When orthorhombic LaZnAl in Imm2 is calculated with DFT-LDA, the density of states within about 0.4 eV of the Fermi level is 0.640 states/eV per atom.
When orthorhombic Pt5IrGe2Si in Amm2 is calculated with r2SCAN meta-GGA, the resistivity at 300 K is 30 μΩ cm.
We ran DFT (PBEsol) on Sc2SeP in R-3m (remark: without LO-TO splitting) and found that its highest zone-center phonon frequency is 349 cm⁻¹.
When LaIrGaN in P4/nmm (on the lattice of LaPtGaN) is calculated with DFT (PBEsol), the resistivity at 300 K is 58 μΩ cm.
When Rb2AsOF5 in I4mm (-1% biaxial strain in the (110) plane) is calculated with HSE06+BSE, the binding energy of the lowest direct exciton is 2.905 eV.
When ZnTiF6 in R-3 is calculated with HSEsol, the computed smallest direct gap is 6.447 eV.
When cubic Hf4GeC3 in Pm-3m is calculated with DFT (PBEsol), the density of states within about 0.4 eV of the Fermi level is 0.165 states/eV per atom, the shear modulus (Hill average) is 140.2 GPa, the Young's modulus (Hill average) is 342.4 GPa, the highest zone-centre vibration of the computed cell is 450.1 cm⁻¹, the energy of mixing from HfC and HfGe in the Fm-3m structure is 396.2 meV/atom and the Poisson's ratio (Hill average) is 0.221.
We ran mBJ on trigonal Te in P3121 (+1.5% shear deformation between [0001] and [1-100]) and found that its computed band gap is 0.7 eV. When unstrained Te (P3121) is measured, the band gap is 0.33 eV (0 K).
We ran r2SCAN meta-GGA on monoclinic CsRb2InBr4 in P2/m (+3.6% uniaxial strain parallel to [010]) and found that its lattice constant a is 8.416 Å, its lattice constant b is 5.098 Å, its lattice constant c is 8.453 Å, its density is 3.612 g/cm³, its mean distance to the nearest neighbour is 3.433 Å and its shortest distance from Rb to its first shell of neighbours is 3.393 Å.
We ran N12 on TiTa2 in I4/mmm (on the lattice of TiV2) and found that its density of states within about 0.2 eV of the Fermi level is 1.490 states/eV per atom, its mean Fermi velocity is 4.244 10⁵ m/s, its Drude plasma energy (mean over directions) is 8.580 eV, its Drude plasma energy (in the basal plane) is 8.940 eV, its Drude plasma energy (along c) is 7.812 eV and its resistivity times mean free path, ρλ (mean over directions) is 3.595 10⁻¹⁶ Ω m².
When tetragonal AgZrZn2 in P4/mmm is calculated with DFT (PBEsol), the elastic constant C13 is 105.7 GPa, the elastic constant C33 is 129.3 GPa, the elastic constant C44 is 75.80 GPa, the Drude plasma energy (mean over directions) is 5.977 eV, the Drude plasma energy (in the basal plane) is 6.044 eV and the Drude plasma energy (along c) is 5.840 eV.
When tetragonal Al2AsSb in P-4m2 (-0.5% uniaxial strain parallel to [110]) is calculated with DFT (PBEsol), the volume is 26 Å³ per atom.
When cubic TaV3 in Fm-3m is calculated with DFT (PBEsol) (remark: without LO-TO splitting), the highest zone-center phonon frequency is 249 cm⁻¹.
When beta-V2O5 in P21/m is calculated with r2SCAN+D3(BJ) (remark: doubtful), the shortest distance from O to its first shell of neighbours is 1.559 Å.
We ran RS-DDH on rhombohedral Ba2CuO2F in R-3m (+1% (0001) biaxial strain) and found that its computed smallest direct gap is 4.803 eV.
We ran r2SCAN meta-GGA on orthorhombic Hf2ZrGa3Al6 in Fmmm and found that its density is 6.609 g/cm³, its mean distance to the nearest neighbour is 2.749 Å, its lattice constant a is 5.504 Å, its lattice constant b is 9.051 Å, its lattice constant c is 16.53 Å and its mean distance from Hf to its 12 nearest neighbours is 2.906 Å.